First-principles data

When SnSi2CGe2 (space group No. 1) is calculated with LDA, the near-Fermi-level density of states (DOS, window half-width ≈ 0.4 eV) is 0.151 states/eV per atom.